Computed values

[r²SCAN+U] monoclinic DyNaNiO₆W in P2₁, at 300 K: lattice thermal conductivity (a) = 4.7 W/(m K), lattice thermal conductivity (b) = 4.5 W/(m K), lattice thermal conductivity (c) = 3.7 W/(m K)
[r²SCAN + spin-orbit coupling] monoclinic LaO₄P, n-type carriers (remark: The electrons are so heavy that they may hop rather than move in bands, which the calculation assumes): Seebeck coefficient at 600 K (doping 1e+18 per cm³) = -893 μV/K, Seebeck coefficient at 600 K (doping 1e+19 per cm³) = -695 μV/K, Seebeck coefficient at 600 K (doping 1e+20 per cm³) = -496 μV/K, Seebeck coefficient at 600 K (doping 1e+21 per cm³) = -297 μV/K
[r²SCAN] triclinic O₇S₂Zn₂ in P-1: rms displacement along one axis at 0 K (Zn) = 0.046 Å, rms displacement along one axis at 0 K (S) = 0.045 Å, rms displacement along one axis at 0 K (O) = 0.063 Å
[r²SCAN+rVV10] triclinic Al₂MgSe₂Te₂ in P1, at 300 K: frequency below which heat is carried (50%) = 37 cm-1, frequency below which heat is carried (90%) = 88 cm-1
[r²SCAN+U] monoclinic CoO₆TiY₂ in P2₁/c, at 600 K: lattice thermal conductivity within one 100 nm grain (a) = 2.3 W/(m K), lattice thermal conductivity within one 100 nm grain (b) = 2.3 W/(m K), lattice thermal conductivity within one 100 nm grain (c) = 2.1 W/(m K)
[r²SCAN+U] cubic Ca₃Cr₂O₁₂Ti₃ in Ia-3d: mean on site force constant (Ca) = 124 N/m, mean on site force constant (Cr) = 335 N/m, mean on site force constant (Ti) = 562 N/m, mean on site force constant (O) = 218 N/m
[r²SCAN] monoclinic BiLaO₆Sr₂ in P2₁/c (remark: without LO-TO splitting): highest zone-center phonon frequency = 625 cm-1
[r²SCAN] hexagonal O₉Si₃SnSr in P-6c2: largest Pockels coefficient = 0.85 pm/V, largest n3r = 3.83 pm/V, largest n3r over the permittivity along the field = 0.53 pm/V